DFT results

Calculations on ordered Cs$_{1.5}$Rb$_{0.5}$Po in P$\bar{4}$m2, tetragonal with DFT-HSE06 yield a calculated least direct gap of 2.16 eV, a calculated band gap with spin-orbit coupling of 1.55 eV and a calculated least direct gap with spin-orbit coupling of 1.57 eV.
Calculations on TaTe$_{3}$ in P2$_{1}$/m, monoclinic with r²SCAN+rVV10 yield a resistivity times mean free path along worst axis of 522 ×10⁻¹⁶ Ω m².
Calculations on CsAc(SO$_{4}$)$_{2}$ in P2$_{1}$/m, monoclinic with DFT-r2SCAN yield an electron mass (along b) of 0.50 m_e, an electron mass (at 7° from the normal to the bc plane) of 0.51 m_e and an electron mass (at 7° from c) of 0.52 m_e.
With DFT-r2SCAN, we obtain for Cu5Au4Ga in P-1 a formation energy of -0.06 eV per atom.
With r²SCAN+rVV10, we obtain for Ba2Y3Se6 in C2/m a permittivity at 633 nm (ε1) of 4.5 and a permittivity at 633 nm (ε2) of 0.44.
Calculations on LiPaSeS$_{2}$ in P2$_{1}$/m, monoclinic with DFT-r2SCAN yield a calculated least direct gap of 0.68 eV and a calculated band gap with spin-orbit coupling of 0.37 eV.
With DFT-r2SCAN, we obtain for K$_{2}$Cm$_{2}$Ti$_{3}$O$_{10}$ in I4/mmm, tetragonal a net moment of 0.00 μB per formula unit.
With DFT-r2SCAN, we obtain for Ca$_{2}$Rh$_{4}$GeAs$_{3}$ in P$\bar{4}$m2, tetragonal a resistivity times mean free path along worst axis of 62.0 ×10⁻¹⁶ Ω m².